{"formula": "LaIrRhPt3", "sg": "Imma", "xc": "SevenNet-l3i5 (machine-learned potential)", "average volume per atom [Å^3/atom]": 18.7}
{"formula": "BaLi4Bi2", "sg": "R-3m", "xc": "SCAN+rVV10", "average volume per atom [Å^3/atom]": 25.5}